The recoil ejection of F from the surface of initially bare Si(100), with buckled dimers (p(2×2)), then modified (added HF: 0.8 per nm²) (kick along the outward normal to the F atom, which has 1 F-Si bond to the surface and is outermost, 1.18 nm² cell at 0 K) was studied in PBEsol on r2SCAN geometries (remark: the same calculation in r2SCAN missed its lab check on differences between elements' cohesive energies), where its energy cost of removing a neutral fluorine atom with all atomic positions fixed equals 6.15 eV.